Compound & Symmetry & System & Method & Remark & Result \\
\hline
ordered InP₀.₅As₀.₅ & P4̄m2, No. 115 & external pressure of 1 GPa & GFN1-xTB (tight binding) & - & mean atomic volume 26.8 A^3/atom \\
half-Heusler GePtTi & - & - & RPBE & - & lowest zone-center optical phonon frequency (negative if imaginary) 185.9 cm-1 \\
Al₃Au₂Ga₃Ir₂ & Pm, No. 6 & - & LDA & - & minimum first-shell distance around Au 2.472 Å; maximum first-shell Au–neighbour separation r_max 3.133 Å \\
Sr2In2SnPb & P3m1 & - & PBE & doubtful & c-axis length 9.838 Å \\